Task: estimate the PET-OMat-S (machine-learned potential) result for CaLaLuZn in I4/mmm.
Answer: elastic constant C44 21.09 GPa, Poisson's ratio (Hill average) 0.246, longitudinal speed of sound in a polycrystal 3.147 km/s, transverse speed of sound in a polycrystal 1.827 km/s and elastic Debye temperature 192.0 K